Task: estimate the r²SCAN result for TiB₃N₄ (Pm, #6).
Answer: electronic DOS in a window of about ±0.2 eV centered on the Fermi energy 0.194 states/eV per atom

Q: What does GGA-PBEsol give for CaSn₂Se₃ (Immm, #71) (sheared by +0.75% between the [001] and [010] axes)?
A: The lowest optical phonon frequency at Γ (imaginary shown as negative) is 57.74 cm^-1.

Q: What does LAK give for KCP (Cc) (remark: doubtful)?
A: The harmonic mean of the directional hole effective masses is 7.924 m₀.

Q: What does r²SCAN give for CdTiSO₆ (P312, #149)?
A: The conduction-band effective mass is 0.61 m₀.